When an O atom (bonded to 1 In, 1 Ga and 2 Zn at 1.90 to 2.15 Å) in a-InGaZnO4 (cooling rate 270 K/ps) (defect-free, quenched sample 6) is calculated with HSE06 on r2SCAN geometries (remark: such values missed their lab check; a learned potential made the glass), the ¹⁷O QCC (C_Q) is 4.36 MHz.
When interstitial Cu in zinc-blende BP [F-43m] (in the growth that favours it most, with chemical potentials relative to the elements of 0 eV for Cu) is calculated with r2SCAN with HSE06 band edges (remark: a lower state may be missing; not checked against measurements), the defect formation energy ΔHD,q (q = +1, EF = EV) is 3.02 eV and the energy of defect formation with the Fermi level at the gap centre is 4.00 eV.
We ran HSE06-D3(BJ)//r2SCAN+rVV10 with a CCSD(T) cluster correction on the etch step (*N)SiF3 + HCl(g) → *NH + SiClF3(g) (HCl breaking the last Si-N back bond; once the site has reacted with 2 HF) on OH/NH-terminated β-Si3N4(0001) (6.0 OH/nm², 6.0 NH/nm²) (1.50 nm² cell) (remark: r2SCAN+rVV10 missed its lab check on barriers; the reference surface relaxed to a lower form; the surface is metastable, as it has a lower form) and found that its activation energy from the adsorbed state is 1.24 eV, its transition-state energy relative to the separated reactants is 0.81 eV and its E(TS) − E(adsorbed products) is 1.26 eV.
When the reaction CH3C(C)C(C)CH2* → CH2C(C)C(C)CH2* + H* on Ru(0001) precovered with 3.9 O per nm² (1.02 nm² cell) is calculated with r2SCAN+rVV10//rev-vdW-DF2 (remark: the same calculation in rev-vdW-DF2 missed its lab check on clean surfaces' barriers; the layer rearranges into a higher form than its reference, and a lower one may exist), the activation energy from the adsorbed reactant is 0.94 eV, the Ea,rev (from separately adsorbed products) is 0.78 eV and the transition-state energy relative to that on the clean surface, both referenced to the gas phase is 1.13 eV.
When HfGa2 [I41/amd] (r2SCAN structure) is calculated with hybrid DFT (HSE06), the specific Sharvin conductance, (001) plane is 0.298 ×10¹⁵ S/m², the specific Sharvin conductance, (100) plane is 0.444 ×10¹⁵ S/m², the specific Sharvin conductance, (110) plane is 0.456 ×10¹⁵ S/m², the specific Sharvin conductance, (101) plane is 0.440 ×10¹⁵ S/m² and the specific Sharvin conductance, (111) plane is 0.455 ×10¹⁵ S/m².
When an O atom (in Cl4MoO; bonded to Mo) of reacted MoOCl4 (split into Cl3MoO (on O) and Cl (on Hf)) on am-HfO2 with a surface OH concentration of 6.7 per nm² (coverage 0.84 per nm²) is calculated with r2SCAN ΔSCF on r2SCAN+rVV10 geometries (remark: not checked against measurements; one small patch, and a learned potential made the glass; other products may be lower; less sure, as electrons probably drifted into a level that the hole pulls down), the EB(O 1s) − EB(O 1s, O bonded to Mo in MoOCl4 gas) is -2.98 eV and the final-state effect on the O 1s core-electron binding energy shift from O bonded to Mo in gaseous MoOCl4 is -1.06 eV.
We ran scalar-relativistic LDA on a free pair of neutral oxygen and sulfur atoms (lowest electronic state found, relative to the separate atoms) (remark: not checked against measurements) and found that its interatomic potential energy U(r) at r = 0.1 Å is 9584.3 eV, its interatomic potential energy U(r) at r = 0.125 Å is 6730.4 eV, its interatomic potential energy U(r) at r = 0.15 Å is 4976.2 eV, its interatomic potential energy U(r) at r = 0.2 Å is 2979.3 eV, its interatomic potential energy U(r) at r = 0.25 Å is 1894.8 eV and its interatomic potential energy U(r) at r = 0.3 Å is 1252.4 eV.
When La2IrIn8 [P4/mmm] (r2SCAN structure) is calculated with r2SCAN + spin-orbit coupling, the product of bulk resistivity and electron mean free path for current along a, with constant mean free path is 15.0 ×10⁻¹⁶ Ω m², the ρλ along the c axis at constant λ is 38.6 ×10⁻¹⁶ Ω m² and the ρ0λ from the directionally averaged conductivity in the constant-mean-free-path approximation is 18.9 ×10⁻¹⁶ Ω m².
We ran PBE0-D3(BJ) on gaseous SiH3(Me-amd) (Me-amd: N,N'-dimethylacetamidinato) and found that its dipole moment is 3.12 D, its E_HOMO is -6.31 eV, its theoretical HOMO-LUMO separation is 5.96 eV, its zero-point vibrational correction is 412.2 kJ mol⁻¹, its standard molar entropy at 298 K is 409 J/(mol K) and its harmonic wavenumber of the strongest infrared band is 1726 cm⁻¹.
When the aqueous conversion of [Ga(C4H5NO2)(OH)(H2O)4]²⁺ (octahedral, singlet, ligand bound by 1 carbonyl O, protonated at amide N) to [Ga(C4H4NO2)(H2O)5]²⁺ (octahedral, singlet, ligand bound by 1 amide N) (balanced by liquid water; ligand, in any protonation state: succinimidate) is calculated with r2SCAN-D4/SMD//B3LYP-D4 with no outer waters (remark: not checked against measurements), the ΔG° at 25 °C is -12.1 kJ mol⁻¹.
When gaseous BCl2(AsH3) (name: (arsine)dichloroboron) is calculated with ωB97X-D3(BJ), the B partial atomic charge (Hirshfeld) is -0.06 e, the Hirshfeld partial charge on each chlorine atom is -0.14 e, the Hirshfeld charge on the arsine ligand is 0.33 e, the Hirshfeld spin on B is 0.48, the Hirshfeld spin population on each Cl atom is 0.11 and the Hirshfeld spin population on the arsine ligand is 0.30.
We ran r2SCAN+rVV10//rev-vdW-DF2 on the elementary step SiH2N(CH3)2* → N(CH3)2* + SiH2* on Si-terminated RhSi(011) in the MnP structure (b < a < c setting) (remark: not checked against measurements) and found that its surface reaction energy ΔE, each adsorbate in its own cell is 0.66 eV.
When the transition state in the aqueous cleavage of the Si-H bond of SiH(SiH3)2-H (a cluster model of silicon) by water (1 further explicit water, in pure water, direct path with no adduct; at this point: Si-O forms, Si-H breaks and 2 H transfers) is calculated with ωB97M-V/SMD//B3LYP-D4, the bond order (Wiberg) of the Si–H linkage to the departing fragment is 0.45, the central Si atomic charge (IAO) is 0.56 e, the IAO charge on the leaving H is -0.32 e and the WBI of the forming Si–O bond is 0.59.
When the gas-phase oxidative addition RhCl(PF3)2 + N2H4 → Rh(NH2)2Cl(PF3)2 is calculated with ωB97M-V//ωB97X-D3(BJ) (remark: this method missed its lab check on activation energies; spin-contaminated), the activation enthalpy ΔH‡ at 298 K for the singlet pathway from isolated reactants is 61.3 kJ mol⁻¹.
We ran RPBE//r2SCAN+rVV10 on the reaction Ru(tmm)(CO)3 → C7H5O3Ru* + H* (by C-H scission; Ru(tmm)(CO)3 = tricarbonyl(trimethylenemethane)ruthenium) on clean (111) surface of iridium (1.02 nm² cell) (remark: r2SCAN+rVV10 missed its lab check on barriers; the adsorbed molecule has a nearly broken bond) and found that its activation barrier from the adsorbed state is 0.82 eV.
We ran r2SCAN+rVV10 on cation-anion co-doped ZrO2 (Sc on 3.12% of metal sites, F on 1.56% of anion sites) in the antipolar orthorhombic Pbca phase (stress-free, one quasi-random Zr31ScO63F cell) (remark: not checked against measurements) and found that its shortest lattice parameter of the pseudocubic cell is 5.031 Å, its middle pseudocubic lattice parameter is 5.086 Å and its longest pseudocubic axis is 5.258 Å.
When surface decomposition of TaBr3* to TaBr2* + Br* on the Al termination of Al3Ta(110) is calculated with optB88-vdW//rev-vdW-DF2 (remark: this method puts whole depositions too far uphill), the surface reaction energy ΔE, each adsorbate in its own cell is -0.09 eV.
When the reaction OH* + aniline → NHPh* + H2O on α-cristobalite SiO2(101) surface with a single-silanol density of 4.9 nm⁻² (1.63 nm² cell, gas at 10 Pa) is calculated with transition-state theory on HSE06-D3(BJ)//r2SCAN+rVV10 (remark: r2SCAN+rVV10 missed its lab check on sticking probabilities), the lg(r_net / s⁻¹) per site, competing pathways excluded, T = 150 °C is -11.2, the lg(r_net / s⁻¹) per site, competing pathways excluded, T = 250 °C is -9.3, the lg(r_net / s⁻¹) per site, competing pathways excluded, T = 350 °C is -8.1 and the lg(r_net / s⁻¹) per site, competing pathways excluded, T = 450 °C is -7.1.
When bis(tert-butylimido)bis(dimethylamido)molybdenum adsorbed on a full inhibitor layer of acetylacetone (enol) (bound by Hacac + OH* → C5H7O2* + H2O; 3.6 per nm²), less one molecule per cell, on amorphous Al2O3 film surface with an areal OH density of 7.2/nm² (1.11 nm² cell, gas at 10 Pa) is calculated with transition-state theory on HSE06-D3(BJ)//r2SCAN+rVV10 (remark: not checked against measurements; crowded by its periodic images; one patch of a glass that a learned potential made; the slab has a lower form; with estimated vibrations), the log10 θeq of the intact molecule at 250 °C, neglecting reactions is -6.1.
We ran DFT (r2SCAN) on polar orthorhombic (Pca21) HfO2 with Mg on 3.12% of the cation sites and compensating vacancies on 1.56% of the O sites ((111) film at -2% biaxial strain, one quasi-random Hf31MgO63 cell, uniform polarization reversal through the tetragonal structure) (remark: not checked against measurements) and found that its ΔEsw (switching barrier) is 56.6 meV per formula unit, its ΔE(reversed − initial), same dopant site occupancy is 12.3 meV per formula unit and its Ps = ΔP/2 along the c axis is 51.5 μC/cm².
When C-for-O substitution in a monoclinic ZrO2(010) stack with TiN(001) electrodes on both sides and 5.5 extra O per nm² (0.8 Å from the electrode's outer plane at interface 1, at a site bonded to 1 Ti + 2 Zr, 9.2×10¹³ per cm²) is calculated with LAK (remark: one site in one model; the defect moves or rebonds away from this site; includes another atom's leaving its site), the Bader electrons gained by the electrode from the defect is 0.78 and the net atomic charge of C from Bader analysis is -0.38 e.
When the solute W on the (110) surface of Mo [Im-3m] (unreconstructed, with the step along [1-11], on the vicinal (5 4 -1) surface with terraces 11.5 Å wide, one W per 8.1 Å of step, with W in place of a top-layer Mo atom at the step's foot) is calculated with DFT (PBEsol), the vertical distance above the unrelaxed step edge is -2.18 Å, the lateral offset from the unrelaxed step edge toward the lower terrace is 1.32 Å and the shortest tungsten-molybdenum distance is 2.63 Å.
When a Zn atom (bonded to 4 O; 2.85 Å from the defect) at an O vacancy holding two H (charge 0; as two H on metals; the missing O was bonded to 3 In and 1 Zn; nearest metals In at 2.1 Å, Zn at 2.1 Å, In at 2.2 Å, In at 2.6 Å and Zn at 2.9 Å) in amorphous In-Zn oxide (In:Zn = 1:3) is calculated with LAK on r2SCAN geometries (remark: such values missed their lab check; a learned potential made the glass; the sign means little, as η is near 1), the C_Q(⁶⁷Zn) is -20.2 MHz.
We ran DFT (r2SCAN) on the (111) intrinsic stacking fault in Pd [Fm-3m] and found that its planar fault energy is 161 mJ/m² and its unrelaxed fault energy is 167 mJ/m².